First-principles data

According to LAK ΔSCF on r2SCAN geometries, an O atom (bonded to 2 Hf at 2.02 to 2.07 Å and 1 Mo at 2.02 Å; 2.1 Å into the monoclinic HfO2(010) from the electrode's outer plane) in a stack of monoclinic HfO2(010) between Mo(110) electrodes (remark: atoms' shifts narrowly missed their lab check; one small model of the interface; the oxide's binding energies are probably too high) has a core-level O 1s binding energy (from the Fermi level, calibrated to one measured line) of 530.07 eV.